[TASK] C atom in an interstitial position near the boundary between nitrided SiO2 and 4H-SiC polar faces, 0.6 Å into the amorphous SiO2 from interface 2, the C face, (000-1), of 4H-SiC against nitrided SiO2, bonded to 2 C at charge +2, bonded to 1 C + 3 Si at charge -2 (remark: one site in one model; shallow levels aren't counted; includes a wider rearrangement of the stack; its rebonding leaves an atom further out short of a bond; the defect moves or rebonds away from this site): trap charge state in equilibrium with EF at Ev of 4H-SiC = 1 e, lowest-formation-energy charge state at the 4H-SiC conduction band minimum = 0.00 e
[DFT (r2SCAN)] Si dangling bond (backed by three C) with the Si replaced by P, near the interface of Al2O3 on 4H-SiC(0001), 0.9 Å into the 4H-SiC from its (0001) silicon-face interface with Al2O3 (interface 1) (remark: one site in one model; shallow levels aren't counted): trap charge state in equilibrium with EF at Ev of 4H-SiC = 1 e, lowest-formation-energy charge state at the 4H-SiC conduction band minimum = 0.00 e